Computed values

| Compound | Symmetry | Case | Method | Remark | Result |
|---|---|---|---|---|---|
| Ta6WMo5 | Immm | - | HSEsol | - | theoretical band gap 0.00 eV |
| PtCuPTe2 | Cmc21 | +2% biaxial strain in the (100) plane, other dimensions held | r²SCAN | - | density of electronic states g(E) within roughly 0.2 eV on either side of the Fermi level 0.245 states/eV per atom; strain energy per atom 11.13 meV/atom; average of the two in-plane principal stresses (tension taken as positive) 3.982 GPa |
| Ti2NbSb | P4/mmm | - | PBEsol | - | density of electronic states g(E) within roughly 0.2 eV on either side of the Fermi level 0.800 states/eV per atom; average Fermi velocity 3.111 10⁵ m/s |
| orthorhombic AuS2Cl | C2221 | - | rev-vdW-DF2 | - | lowest Γ-point phonon frequency excluding acoustic modes (imaginary reported as negative) 45.12 cm^-1 |
| tetragonal V2Pt3Zn | P4/mmm | under biaxial strain of +0.8% in the (110) plane | r²SCAN | - | density of electronic states g(E) within roughly 0.2 eV on either side of the Fermi level 0.559 states/eV per atom; strain energy per atom 1.729 meV/atom; average of the two in-plane principal stresses (tension taken as positive) 2.381 GPa |
| orthorhombic HfIrPd | Cmcm | - | HSE06 | without LO-TO splitting | highest Γ-point phonon frequency 248 cm^-1 |
| monoclinic Pd4In3Sn3 | P2/c | - | HSE06 | - | theoretical band gap 0.00 eV |
| orthorhombic In2Al2NAs3 | Cmmm | - | PBEsol | - | R at 589 nm 49.95 %; real refractive index (589 nm) 3.645; real refractive index (193 nm) 0.994; extinction coefficient k at 193 nm 2.472 |
| monoclinic Ag4Sn | C2/m | - | PBEsol | - | heat of formation -0.03 eV atom⁻¹ |
| tetragonal Mo8Ni | I4/mmm | - | PBEsol | - | cell volume per atom 14.9 Å3/atom |
| trigonal In5GaSb5As | P3m1 | - | vdW-DF2 | - | heat of formation -0.14 eV atom⁻¹ |
| trigonal Ru7Al2 | P-3m1 | - | r²SCAN | doubtful | cell volume per atom 13.8 Å3/atom |
| rhombohedral ordered WTe0.25S1.75 | R3m | - | r²SCAN0 | - | theoretical min. direct gap 2.875 eV |
| Fe8GaN4 | I4/m | - | PBEsol | - | magnetic moment per atom 0.43 μB/atom |
| orthorhombic Hf2SiNi4Ge4 | Immm | - | r²SCAN | - | cell volume per atom 14.8 Å3/atom |
| monoclinic C7H4Br2O | P21/m | - | HSE06+D3 | - | theoretical band gap 2.85 eV |
| rhombohedral V2WRe2 | R-3m | - | r²SCAN+rVV10 | - | cell volume per atom 14.2 Å3/atom |
| cubic Ba4Ni | Pm-3m | - | PBEsol | - | lowest Γ-point phonon frequency excluding acoustic modes (imaginary reported as negative) 46.56 cm^-1 |
| monoclinic Pt3PdSe8 | C2/m | - | r²SCAN+D3(BJ) | - | energy difference ΔE with respect to the R-3m ordered configuration 0.118 meV/atom |
| BaSiH6 | Fm-3m | - | r²SCAN | - | average electron effective mass 0.43 m0 |
| tetragonal Ag4Cu3Al | I4/mmm | +1.2% [001] uniaxial strain | EAM (force field) | - | strain energy per atom 0.364 meV/atom; uniaxial stress (tension positive) 0.650 GPa |
| tetragonal MnNi5Ga4 | P4/mmm | - | PBEsol | - | magnetic moment per atom 0.41 μB/atom |
| tetragonal Ti2WFe3 | P4/mmm | - | PBEsol | - | magnetic moment per atom 0.26 μB/atom |
| AsCl3 | R-3 | at 3 GPa | G0W0+BSE | - | binding energy of the lowest zero-momentum exciton 0.808 eV; first bright exciton energy EX 4.541 eV; BSE refractive index at 589 nm 2.109 |